Simulation summary

Calculations on gaseous MoO(SiHCl2)Cl3 with ωB97X-D3(BJ) yield a dipole moment of 0.39 D.
With HSE06 on r2SCAN geometries, we obtain for an O atom (bonded to 1 In and 3 Zn; 3.73 Å from the defect) at interstitial H (charge -1; as a hydroxyl; nearest metals Zn at 2.3 Å, Zn at 2.5 Å, In at 2.7 Å, In at 2.9 Å and In at 2.9 Å) in amorphous indium zinc oxide with an atomic In:Zn ratio of 2:1 (remark: such values missed their lab check; a learned potential made the glass; it may ionize in a larger cell; metals trap two of the electrons, and in HSE06 such forms are almost never as stable as charge +1; includes a lasting rearrangement of the glass) a quadrupole coupling C_Q of ¹⁷O of -1.42 MHz.
With LAK on r2SCAN geometries, we obtain for an O atom (bonded to 2 In and 2 Ga; 2.43 Å from the defect) at interstitial H (charge -1; as H on metal; nearest metals In at 1.9 Å, In at 1.9 Å, Zn at 2.7 Å, In at 3.2 Å and In at 3.3 Å) in amorphous 3:2:1 indium-gallium-zinc oxide (remark: such values missed their lab check; a learned potential made the glass; usually not the lowest form at this charge) a quadrupole coupling C_Q of ¹⁷O of 3.66 MHz.
With rev-vdW-DF2, we obtain for O on S's site in free-standing monolayer MoS2 (2H) under 4% biaxial tension (remark: a lower bound, as the guest's own compounds aren't counted; not checked against measurements) a formation energy when neutral (Mo-rich, with O from O2 gas) of -2.16 eV and a formation energy when neutral (S-rich, with O from O2 gas) of -0.89 eV.
With CCSD(T)//ωB97X-D3(BJ), we obtain for the gas-phase ion-pair formation e⁻ + AlH3(thf) → AlH2(thf)⁺ + H⁻ + e⁻ (thf: tetrahydrofuran) (remark: not checked against measurements) a thermochemical threshold energy at 0 K of 7.99 eV.
With ωB97M-V//ωB97X-D3(BJ), we obtain for the gas-phase dissociative ionization e⁻ + PtMe3(OH) → PtMe3 + OH⁺ + 2 e⁻ (remark: not checked against measurements) a thermochemical threshold energy at 0 K of 16.04 eV.
With r2SCAN on r2SCAN+rVV10 geometries, we obtain for a C atom (bonded to 3 H and N; one of 2 alike) of intact adsorbed HNMe2 on pristine rhodium (111) substrate (areal coverage of 1.01 per square nanometer) a Bader charge of C (ground state) of 0.31 e, a Bader charge of C (with the core hole, counting its charge) of -0.80 e and an adsorbate's gain of Bader electrons with the core hole (which overstates the charge transfer) of 0.40.
Calculations on the zinc-sodium pair (Zn$_{Si}$–Na$_{i}$) in diamond cubic silicon (most favourable atomic arrangement for each defect charge) with HSE06 yield a lowest principal value of the elastic dipole (positive if it expands the crystal) (charge -1, Fermi level at the valence band top) of 9.7 eV, a middle principal value of the elastic dipole (positive if it expands the crystal) (charge -1, Fermi level at the valence band top) of 9.7 eV and a highest principal value of the elastic dipole (positive if it expands the crystal) (charge -1, Fermi level at the valence band top) of 10.3 eV.
With r2SCAN, we obtain for host Al-O bond close to the interface of an amorphous Al$_2$O$_3$ film on amorphous InGaZn$_4$O$_7$ (1.3 Å into the amorphous Al2O3 from interface 2, total charge 0, reaction: Al-O + H2 → Al-H + H-O) (remark: one path at one site in one model; more than one step, with one saddle converged; not checked against measurements) an energy of the transition state relative to the neutral site alone and H2 in the gas of 2.98 eV.
With r2SCAN on r2SCAN+rVV10 geometries, we obtain for Mg_Al substitutional defect at the 180° DW on (10-10) in wz-AlN (zigzag IDB* kept flat while moving past a defect of charge -1, one per 92 Å² of wall, crystal biaxially strained by -2% in the basal plane) (remark: not checked against measurements) a barrier for the same area of wall without the defect of 3.798 eV.
Calculations on the isolated neutral Ge–Rb diatomic system (lowest state found, head-on (180° c.m. scattering), c.m. energies) with scalar-relativistic ωB97M-V (remark: not checked against measurements) yield a distance of closest approach (at 1000 eV) of 0.612 Å and a distance of closest approach (at 3000 eV) of 0.4266 Å.
Calculations on the reaction O-H* + BuCHCH2 → O-(BuCHCH2·H)* (BuCHCH2 = 1-hexene) on a-HfO$_2$ (6.7 OH/nm²) (lateral cell area: 1.19 nm²) with r2SCAN+rVV10 (remark: one patch of a glass that a learned potential made) yield a H-C distance at the transition state (a bond that the reaction forms) of 1.29 Å, a C-O distance at the transition state (a bond that the reaction forms) of 2.05 Å, a O-H distance at the transition state (a bond that the reaction breaks) of 1.30 Å, a lower bound on the transition state's imaginary frequency of 882 cm-1 and a zero-point correction to the transition-state energy (relative to the separated reactants) of -0.02 eV.
With HSE06 on r2SCAN geometries, we obtain for the four-layer hexagonal inclusion on (111) in aluminum phosphide (AlP) (F-43m) (interface pair recurring every 51 Å) (remark: not checked against measurements; a shift away from the gap comes only from the repetition) a calculated band gap narrowing of 0.018 eV, a valence band edge relative to the perfect crystal's of 0.061 eV and a conduction band edge relative to the perfect crystal's of 0.043 eV.
Calculations on gaseous Mo(NMe2)3⁺ (triplet, cation of: tris(dimethylamido)molybdenum) with ωB97M-V//ωB97X-D3(BJ) (remark: a ground state's spin is unsure) yield an electronic energy of the singlet relative to the triplet of 0.08 eV.
Calculations on tetrakis(dimethylamido)hafnium adsorbed on a full inhibitor layer of benzenethiol (bound by PhSH → C6H5* + S* + ½ H2; 1.9 per nm²), less one molecule per cell, on clean (0001) surface of ruthenium (lateral cell area: 1.57 nm²) with optB88-vdW//r2SCAN+rVV10 (remark: not checked against measurements) yield a molecular adsorption energy (negative if bound) of -1.51 eV.
With LC-ωPBE-D3(BJ)/SMD//B3LYP-D4 with no outer waters, we obtain for the aqueous conversion of [Ru(C3H5O3)(H2O)4]²⁺ (octahedral, doublet, ligand bound by 1 alcohol OH and 1 carboxyl O, protonated at coordinated alcohol O) to [Ru(C3H5O3)(H2O)5]²⁺ (octahedral, doublet, ligand bound by 1 alcohol O, protonated at carboxyl O) (balanced by liquid water; ligand, in any protonation state: L-lactate) (remark: not checked against measurements) a standard Gibbs energy change at 25 °C of 15.9 kJ/mol.